First-principles data

Ba4Ir (Fdd2), 193Ir Mössbauer spectrum
functional: r²SCAN
isomer shift against Ir metal (Ir): 3.03 mm/s

Ti$_{2}$Nb$_{3}$Mo$_{2}$ (C2/m)
functional: r²SCAN
elastic constant (C11): 215 GPa
elastic constant (C12): 148 GPa
elastic constant (C13): 161 GPa
elastic constant (C22): 217 GPa
elastic constant (C23): 140 GPa
elastic constant (C33): 238 GPa

DyPtBi (F-43m)
functional: HSE
remark: 4f levels left out
calculated band gap: 0.00 eV

Fr$_{2}$RbNbTe$_{4}$ (I-42m)
functional: r2SCAN+rVV10
hole mass (in the ab plane): 1.1 m_e
hole mass (along c): 1.5 m_e

Y2PdIn (P4/mmm)
functional: r²SCAN
mean Bader charge (Y): 1.58 e
mean Bader charge (Pd): -1.71 e
mean Bader charge (In): -1.45 e

LiAmVF$_{6}$ (P-31c)
functional: r2SCAN+U
volume: 13.4 Å³ per atom

CoRh$_{2}$TeO$_{8}$ (Cmmm)
functional: HSE
calculated band gap: 0.00 eV

KNaCmF$_{6}$ (P-3)
functional: r²SCAN
electron density of states mass: 4.7 m_e
effective density of conduction states at 300 K: 2.6e+20 per cm³
distance to the next conduction band of its spin: 0.00 eV
distance to the conduction bottom of the other spin: 3.01 eV
hole mass: 15 m_e
hole density of states mass: 9.2 m_e

SbPO$_{4}$ (P2$_{1}$/m)
functional: r2SCAN+rVV10
electron effective mass: 2.30 electron masses

C3H4BrN3O3Pb (Pna21)
functional: r2SCAN+rVV10
electron mass (along c): 3.7 m_e
electron mass (along a): 12 m_e

YSc2Pd9 (P4/mmm)
functional: r²SCAN
interband ε2 (0.5 eV): 6.1
interband ε2 (0.75 eV): 8.5
interband ε2 (1 eV): 12
interband ε2 (1.25 eV): 4.6
interband ε2 (1.5 eV): 8.3
interband ε2 (2 eV): 21

Ba$_{2}$Mg$_{5}$Ag$_{4}$ (Fmmm)
functional: r²SCAN
nearest neighbours (Mg–Ag): 2.71 Å
nearest neighbours (Ba–Ag): 3.57 Å